DFT results

formula & space group & system & functional & remark & result \\
\hline
clean (110)-oriented RuAl surface & - & S atom (bonded to H and C, and to 2 Ru of the surface) of intact adsorbed EtSH, at a coverage of 1.00/nm² & r²SCAN+rVV10 & at best metastable, as a reacted form is lower & bond length S-H 1.36 Å; bond length S-C 1.84 Å; bond length S-Ru (to the surface) 2.29 Å; height above the adsorbate-free surface's top heavy atom 1.9 Å \\
the reaction CH3C(CH)OH* → CH3C(C)OH* + H* on Rh(211) & - & - & rev-vdW-DF2 & - & C-H distance in the transition state (breaking bond) 1.50 Å; magnitude of the transition state's imaginary frequency (rigid slab) 715 cm-1; net Bader charge on the adsorbate in the transition state -0.17 e; zero-point correction to the forward barrier -0.14 eV \\
native cobalt oxide, modelled as wurtzite CoO(0001) with 5.7 bridging OH/nm² & - & reaction O-H* + Ru(EtCp)2 → O-Ru(EtCp)* + EtCpH (Ru(EtCp)2 = bis(ethylcyclopentadienyl)ruthenium), in-plane cell area 1.40 nm² & optB88-vdW//r²SCAN+rVV10 & not checked against measurements; this method nearly closes the oxide's gap & reaction energy (from the separated reactants to the adsorbed products) -0.18 eV; reaction energy (from the separated reactants to the separated products) 0.74 eV; desorption energy of the gaseous product 0.91 eV \\
Ba$_2$BiSb$_2$ & Immm, No. 71 & r2SCAN-relaxed structure, a < b < c & HSE06 + Boltzmann transport with a constant mean free path & the same calculation in r2SCAN missed its lab check; without dispersion, so weakly bound layers or chains may lie too far apart; a component's sign depends on the scattering that is assumed; so anisotropic that a polycrystal's value can lie far from the mean; numerically unsure, as it hardly conducts in one direction & ordinary weak-field Hall coefficient at 295 K (negative if electron-like) (field along a) -7.52 ×10⁻¹⁰ m³/C; ordinary weak-field Hall coefficient at 295 K (negative if electron-like) (field along b) 7.79 ×10⁻¹⁰ m³/C; ordinary weak-field Hall coefficient at 295 K (negative if electron-like) (field along c) 8.14 ×10⁻¹⁰ m³/C; ordinary weak-field Hall coefficient at 295 K (negative if electron-like) (averaged over directions) 2.80 ×10⁻¹⁰ m³/C \\
Si$_3$N$_4$ capped with SiO$_2$ & - & N vacancy (charge 0; spin moment 1 μB; 5.8 Å into the amorphous Si3N4 from the interface; nearest its centre are Si at 1.7 Å, Si at 1.8 Å and N at 2.5 Å) in a stack & PBEsol on HSE06 geometries & atoms' shifts narrowly missed their lab check; one small model of the interface; atoms move off their sites & initial-state N 1s binding-energy shift caused by the defect (one atom 2.9 Å from the defect's centre) 0.04 eV; initial-state Si 2p binding-energy shift caused by the defect (one atom 3.0 Å from the defect's centre) -0.12 eV; initial-state N 1s binding-energy shift caused by the defect (one atom 3.0 Å from the defect's centre) -0.06 eV; initial-state N 1s binding-energy shift caused by the defect (one atom 3.1 Å from the defect's centre) -0.15 eV; initial-state Si 2p binding-energy shift caused by the defect (one atom 3.2 Å from the defect's centre) -0.12 eV; initial-state N 1s binding-energy shift caused by the defect (mean over 2 atoms 3.3 Å from the defect's centre, the lower in value of 2 sorts there) -0.25 eV \\
CH3C(O)O adsorbed on Ni(111) & - & - & rev-vdW-DF2 & - & net Bader charge on the adsorbate -0.58 e; work function change on adsorption (one adsorbate per 0.85 nm²) -0.63 eV; highest harmonic wavenumber of the adsorbate 3072 cm-1 \\
one Ag atom on free-standing graphene with a four-atom hole (one C and its three neighbours) & - & - & r²SCAN+rVV10 & not checked against measurements; leaving the opening costs more & barrier to pass through the sheet from where it lands 0.06 eV; barrier to pass through the sheet from its deepest site 0.08 eV \\
BeO (wurtzite), Zn content 41.7% of cation sites & - & 0 GPa, Be$_{28}$Zn$_{20}$O$_{48}$ quasirandom supercell, single configuration, one polar domain & DFT-PBEsol & not checked against measurements & piezoelectric constant d33,f of a clamped film (along c) 2.57 pm/V \\
Si$_{32}$P$_4$O$_{74}$ model of phosphosilicate glass with one phosphorus atom per eight silicon atoms & - & reaction P-O + NH3 → P-NH2 + H-O of one molecule with one P-O bond, attack on the P of one PO4 unit, at a 1.58 Å bond selected for a low-lying product, leaving O shared by 1 P and 1 Si at an angle of 147° & r²SCAN+rVV10 & this method missed its lab check on reaction energies; the glass is a bond-switching model & reaction energy (from the free gas and the empty glass, negative if favourable) -0.55 eV \\
[IrCl2(H2O)4]²⁺(aq) & - & doublet state, octahedral geometry & ωB97M-V/SMD//B3LYP-D4 with no outer waters & - & HOMO energy -10.976 eV; LUMO energy (may be a diffuse state) -3.871 eV; continuum solvation energy -1016.8 kJ/mol; dipole moment (about the center of mass) 14.11 D \\
native copper oxide modeled as Cu$_2$O(100) with 5.6 bridging OH nm⁻² & - & reaction Ru(EtCp)2 → C14H17Ru* + H* (by C-H scission, and then H2O leaves to the gas; Ru(EtCp)2 = bis(ethylcyclopentadienyl)ruthenium) at a full inhibitor layer of bis(dimethylamino)dimethylsilane (bound by SiMe2(NMe2)2 + H* → SiC4H12N* + C2H7N; 1.4 per nm²), in-plane cell area 1.43 nm² & rev-vdW-DF2//r²SCAN+rVV10 & not checked against measurements & transition-state energy (relative to the separated reactants) 0.93 eV; activation barrier (from the adsorbed state) 1.62 eV; shift of the transition-state energy by the inhibitor (inhibited less uninhibited surface, each at its best site) 0.23 eV; reaction energy (from the separated reactants to the adsorbed products) 0.62 eV; reaction energy (from the separated reactants to the separated products) 1.28 eV \\
otherwise H-saturated Ge(110) surface & - & band of the Ge-H stretch of GeH bonded to three Ge (one mode per cell) at the reacting site before the step PH3(g) → PH2* + H* (at two bonded surface atoms (bare Ge and bare Ge)), 1.4 nm² per periodic cell & r²SCAN+rVV10 & not checked against measurements; this method's intensities are noisy on Si and Ge, and weak ones by twofold or more & infrared intensity (per cell, field normal to the surface) 12 km/mol \\
gaseous AsMe⁻ & - & doublet, anion of: methylarsenic & ωB97X-D3(BJ) & - & zero-point energy 0.938 eV; lowest harmonic wavenumber 523 cm-1; highest harmonic wavenumber 3083 cm-1 \\
CaZn$_2$Si$_2$ & I4/mmm, No. 139 & r2SCAN-optimized geometry & HSE06 + Boltzmann transport with a constant mean free path & not checked against measurements & transverse orbital magnetoresistance Δρ/ρ (averaged over three axes, with field times mean free path at 100 T nm) 3.3 %; transverse orbital magnetoresistance Δρ/ρ (averaged over three axes, with field times mean free path at 1000 T nm) 77 %; longitudinal orbital magnetoresistance Δρ/ρ (averaged over three axes, with field times mean free path at 100 T nm) 1.7 %; longitudinal orbital magnetoresistance Δρ/ρ (averaged over three axes, with field times mean free path at 1000 T nm) 23 % \\
the gas-phase reaction Hf(NEtMe)4 → Hf(NEtMe)3 + NEtMe & - & - & r²SCAN-D4//PBE0-D3(BJ) & not checked against measurements & bond dissociation enthalpy at 298 K 363.4 kJ/mol \\
clean CoSi$_2$(111) with the surface stacking sequence Si/Co/Si & - & C atom (bonded to O and W; one of 4 alike) of intact adsorbed W(CO)6, at a coverage of 0.91/nm² & r²SCAN+rVV10 & partly dissociated, with a bond stretched by over 18%; at best metastable, as a reacted form is lower & bond length C-O 1.15 Å; bond length C-W 2.08 Å; height above the adsorbate-free surface's top heavy atom 2.5 Å \\
cubic diamond (carbon) & - & arsenic–vacancy pair ($\mathrm{V_{C}}$–$\mathrm{As_{C}}$), charge +1, spin 1, about D3d symmetry, nucleus: C with 4 C at 1.53 to 1.55 Å, 2.44 Å from the atom with the most spin, mean of 12 alike & DD-PBE0 on HSE06 geometries & - & isotropic ¹³C hyperfine coupling a 3.23 MHz; axial ¹³C hyperfine coupling b (A∥ = a + 2b) 1.39 MHz; net spin on the atom (in its Voronoi cell) 0.018 electrons \\
wurtzite-type AlN with zinc substituted on 4.17% and vanadium on 2.08% of the cation sites & - & no applied stress, one quasirandom Al$_{45}$Zn$_2$VN$_{48}$ supercell, single-domain homogeneous reversal by way of the h-BN-type structure & HSE06 on r²SCAN+rVV10 geometries & - & calculated band gap (at the transition state) 1.69 eV \\
InGaZnO$_4$ with an amorphous structure & - & O atom (bonded to 2 Ga and 1 Zn at 1.83 to 1.88 Å), quenched structure 2, no defects & LAK on r²SCAN geometries & such values missed their lab check; a learned potential made the glass & quadrupole coupling C_Q of ¹⁷O 4.85 MHz \\
α-cristobalite SiO2(101) with 4.9 single silanols per nm² & - & N atom (in a molecule with no bond to the surface; bonded to H and 2 C; donating an H bond to O) of intact adsorbed pyrrole, coverage 0.61 per nm² & PBEsol ΔSCF on r²SCAN+rVV10 geometries & its lab check passed, but had no case like this & core-level N 1s binding energy (from the vacuum level of the adsorbate-free surface, calibrated to one measured line) 405.73 eV \\
diffusion of the interstitial N in bulk CsCl-type RhAl & - & - & DFT-r2SCAN & not checked against measurements & migration barrier 0.23 eV \\
H/Si(110) (1 ML, one H on each top Si) & - & O atom (in C2H5O2; bonded to C, and to Si of the surface) of reacted acetic acid (turned into C2H5O2 (with H from the slab, on Si)), at a coverage of 0.80/nm² & PBEsol ΔSCF on r²SCAN+rVV10 geometries & not checked against measurements; other products may be lower & core-level O 1s binding-energy shift (relative to O bonded to C in gaseous AcOH) -1.91 eV \\
vacant O site near the boundary between non-crystalline HfO$_2$ and non-crystalline In$_3$GaZn$_2$O$_8$ & - & 2.9 Å into the amorphous In3GaZn2O8 from interface 1, total charge +1, reaction: H in the O vacancy → the vacancy + H on a nearby anion & DFT-HSE06 & one path at one site in one model; the products have a lower arrangement; not checked against measurements & reverse barrier 0.88 eV; reaction energy (final less initial state) 0.32 eV \\
otherwise H-passivated Si(001)-2×1 surface & - & reaction NH3(g) → NH2* + H* (dissociative adsorption; NH2 goes to the Si atom and H to the Ge atom) at the two atoms of one dimer (bare Si and bare Ge), in-plane supercell area 2.36 nm² & transition-state theory on ωB97M-V//r²SCAN+rVV10 with a CCSD(T) cluster correction & r2SCAN+rVV10 missed its lab check on barriers & log10 of the rate of crossing the barrier in s⁻¹ (from the gas at 1 Torr, per free site, 600 °C) 4.4; log10 of the rate of crossing the barrier in s⁻¹ (from the gas at 1 Torr, per free site, 800 °C) 4.1; log10 of the rate of crossing the barrier in s⁻¹ (from the gas at 1 Torr, per free site, 1000 °C) 3.9; log10 of the rate constant of crossing the barrier in s⁻¹ (from the adsorbed state, 400 °C) 5.7; log10 of the rate constant of crossing the barrier in s⁻¹ (from the adsorbed state, 600 °C) 7.3; log10 of the rate constant of crossing the barrier in s⁻¹ (from the adsorbed state, 800 °C) 8.3 \\
two-atom system of uncharged Y and Zr in free space & - & in the lowest electronic state located & scalar-relativistic r²SCAN & - & energy of the next electron configuration found above the lowest (1.8 Å apart) 0.39 eV; energy of the next electron configuration found above the lowest (2 Å apart) 0.10 eV; energy of the next electron configuration found above the lowest (2.2 Å apart) 0.10 eV; energy of the next electron configuration found above the lowest (2.4 Å apart) 0.01 eV \\
hydrolysis of Si(OSiH$_3$)(OH)$_2$–OSiH$_3$ (a cluster mimicking SiO$_2$) at the Si–O bond promoted by H$_3$PO$_4$(aq) & - & 3 added explicit waters, c(etchant) = 1 mol/L, along the associative path & LC-ωPBE-D3(BJ)/SMD//B3LYP-D4 & this method missed its lab check & Gibbs energy of the reactant complex relative to the separated reactants (25 °C) 21.7 kJ/mol; Gibbs energy of the first transition state relative to the separated reactants (Si-O forms and H transfer, 25 °C) 65.5 kJ/mol; Gibbs energy of the first intermediate relative to the separated reactants (adduct, 25 °C) 55.9 kJ/mol; Gibbs energy of the second intermediate relative to the separated reactants (adduct, 25 °C) 83.3 kJ/mol; Gibbs energy of the product complex relative to the separated reactants (25 °C) 32.0 kJ/mol \\
nitrogen-on-oxygen substitutional defect in amorphous indium-gallium-zinc oxide (In:Ga:Zn molar ratio of 5:1:6) & - & averaged over sites, Fermi level at E$_C$, chemical potentials from ½N$_2$ and ½O$_2$ & DFT-HSE06 & a learned potential made the glass; not checked against measurements, and a related check on crystals missed & formation energy (charge +1) 5.15 eV; formation energy (charge -1) 4.17 eV \\
ferroelectric orthorhombic hafnium(IV) oxide & - & hydrogen interstitial defect ($\mathrm{H_{i}}$), spin magnetic moments of 1 and 0 μB in charge states 0 and -1, respectively, metastable in charge state 0 & HISS & one charge is never the lowest (negative U); such values missed their lab check & vertical emission energy if radiative (electron capture at charge 0) 1.23 eV; vertical photoionization energy (electron release from charge -1) 5.85 eV; vertical emission energy if radiative (hole capture at charge -1) 1.12 eV; vertical photoionization energy (hole release from charge 0) 5.74 eV \\
the reactant complex of the gas-phase ligand exchange MoO2I2 + AlCl3 → MoO2ClI + AlCl2I & - & singlet & r²SCAN-D4//ωB97X-D3(BJ) & not checked against measurements & enthalpy at 298 K relative to the separated reactants -98.8 kJ/mol \\
one vanadium atom on an unsupported hexagonal BN monolayer with a 21.8° tilt boundary of five- and seven-membered rings, with B-B bonds & - & - & RPBE on r²SCAN+rVV10 geometries & not checked against measurements; assumes that the spin changes freely & barrier to pass through the sheet from where it lands (from above) 1.70 eV; barrier to pass through the sheet from where it lands (from below) 1.36 eV \\
CH$_3$C(CH$_2$)N(a) → CH$_3$C(CH)N(a) + H(a) on NiAl(110)-Al/Ni & - & - & RPBE//rev-vdW-DF2 & - & activation barrier from the adsorbed reactant 0.76 eV \\
beta-Ga2O3 & C2/m & As on O's site, threefold (two tetrahedral Ga neighbors) O site, charge -1, As relaxed off the site, no free-carrier scattering, 1e20 defects/cm³ & PBEsol (partly with r²SCAN force constants) + T-matrix and Boltzmann transport & the same calculation in r2SCAN missed its lab check on dopants that give free carriers; the defect's scattering is probably a little low & mean phonon-defect scattering rate from the force-constant change alone (1.5 THz) 6.9 ns⁻¹; mean phonon-defect scattering rate from the force-constant change alone (2 THz) 43 ns⁻¹; mean phonon-defect scattering rate from the force-constant change alone (3 THz) 110 ns⁻¹; mean phonon-defect scattering rate from the force-constant change alone (4 THz) 110 ns⁻¹; mean phonon-defect scattering rate from the force-constant change alone (6 THz) 110 ns⁻¹ \\